When the orthorhombic Y2ScAu(010) surface (space group Imm2, no. 44) (film thickness 12.7 Å) is calculated with r2SCAN, the density of states within about 0.2 eV of the Fermi energy is 1.316 states/eV per atom.
We ran PET-OMat-S (machine-learned potential) on CaLa2Ag6 (space group P6/mmm) and found that its elastic tensor component C44 is 15.45 GPa, its Poisson's ratio (Hill) is 0.367, its longitudinal wave speed c_L in a polycrystal is 3.000 km/s, its isotropic aggregate V_S is 1.373 km/s and its elastic-constant Debye temperature T_D is 157.9 K.